Mg2CaZnO4 [Pmm2] | PET-OMAD-S+D3(BJ) (machine-learned potential) (remark: doubtful: the cell and its end members may not have kept one structure) | mixing energy relative to MgZnO2 and MgCaO2 in the Pmmn structure: 26.25 meV/atom